rMS-RPBEl gives the (010) facet of monoclinic rubidium gallium phosphide (RbGaP) (space group #12) (5.9 Å film) (remark: doubtful: it includes the strain energy of another functional's geometry) a surface formation energy of 0.2 J/m2.

HSE06 predicts that the (100) surface of CrAl4 (space group I4/m) (9.7 Å film) (remark: doubtful: it includes the strain energy of another functional's geometry) has a surface formation energy of 1.0 J/m2.

PBEsol gives the (100) surface of CaMnRuGe2 (space group I-4m2) (4.0 Å film) a surface formation energy of 1.5 J/m2.

SevenNet-l3i5 (machine-learned potential) predicts that the (11-20) trigonal AlGa3PSb3 surface (space group #156) (10.5 Å film) has a surface formation energy of 0.4 J/m2.

SOGGA gives the (110) orthorhombic intermetallic TaNbCo surface (space group #69) (4.3 Å film) (remark: doubtful: it includes the strain energy of another functional's geometry) a surface formation energy of 3.0 J/m2.

r2SCAN+D3(BJ)-ATM gives the (100) facet of tetragonal strontium scandium arsenide (SrScAs) (space group #129) (10.6 Å film) a surface formation energy of 1.0 J/m2.

vdW-DF3-opt2 predicts that the (100) surface of CaPt2GeSi (space group P4/nmm) (6.4 Å film) (remark: doubtful: it includes the strain energy of another functional's geometry) has a surface formation energy of 1.1 J/m2.

HSE06 gives the (110) tetragonal intermetallic Pt3PdNi4 surface (space group #99) (9.5 Å film) (remark: doubtful: it includes the strain energy of another functional's geometry) a surface formation energy of 1.6 J/m2.

vdW-DF-cx predicts that the (110) tetragonal RbClF surface (space group #139) (8.4 Å film) has a surface formation energy of 0.3 J/m2.

PET-MAD-S 1.6 (machine-learned potential) gives the (111) surface of Cu3Si (space group Pm-3m) (8.3 Å film) a surface formation energy of 1.2 J/m2.

HSE06 predicts that the (110) tetragonal intermetallic TaNb3Ru4 surface (space group #123) (10.7 Å film) (remark: doubtful: it includes the strain energy of another functional's geometry) has a surface formation energy of 2.5 J/m2.

HSE06 gives the (010) facet of orthorhombic scandium tungsten oxide (ScWO4) (space group #65) (6.9 Å film) (remark: doubtful: it includes the strain energy of another functional's geometry) a surface formation energy of 0.7 J/m2.